Calculated properties

Task: estimate the PBEsol result for ScHfN2 [P4/mmm].
Answer: density 9.31 g/cm³, energy above competing phases -7 meV/atom and states at Fermi level 0.21 per eV per atom

Q: What does r2SCAN+rVV10 give for BaLaH₂OCl [P4/nmm, No. 129]?
A: The density is 4.75 g/cm³, the energy above competing phases is 23 meV/atom and the cohesive energy is 4.70 eV/atom.

Q: What does r2SCAN give for Ba3Sr4Ge13 [P21/m]?
A: The density is 5.23 g/cm³, the cohesive energy is 3.75 eV/atom and the states at Fermi level is 0.165 per eV per atom.

Q: What does r2SCAN give for GdIn₃Ga₈F₃₆ [P321, No. 150]?
A: The volume is 12.8 Å³/atom.